First-principles data

At the r2SCAN + SOC + Boltzmann transport level, rutile IrO2 (remark: the same calculation in r2SCAN missed its lab check) shows a ρa(673 K), phonon-limited of 38.6 μΩ·cm, an electron-phonon resistivity at 673 K along [001] of 61.7 μΩ·cm and a direction-averaged phonon-limited resistivity at 673 K of 44.1 μΩ·cm.